crystal  space group  case  method  remark  ⁹¹Zr principal hyperfine coupling constant of smallest magnitude [MHz]  ⁹¹Zr principal hyperfine coupling constant of intermediate magnitude [MHz]  ⁹¹Zr hyperfine interaction tensor eigenvalue of greatest magnitude [MHz]
HfZrO4  Pc  W on Hf's site next to interstitial O, polar orthorhombic phase, Hf and Zr in alternate (001) planes, charge +1, spin 1/2, about C1 symmetry, nucleus: Zr with 8 O at 2.13 to 2.46 Å, 4.4 Å from the atom with the most spin  HSE06  hardly checked against measurements for such a metal; this charge is never the stable one; the isotropic part is numerically unsure by about 3 MHz; the isotropic part lacks core polarization  3.66  3.73  -3.93
monoclinic zirconium(IV) oxide  -  Mg_Zr–C_O center, charge -1, spin 1/2, on the O site with 3 Zr at a mean 2.09 Å, about C1 symmetry, nucleus: Zr with 6 O at 2.05 to 2.29 Å and 1 C at 2.61 Å, 2.61 Å from the atom with the most spin  HSE06  this charge is never the stable one; the isotropic part is numerically unsure by about 3 MHz; the isotropic part lacks core polarization  -56.2  -57.4  -85.0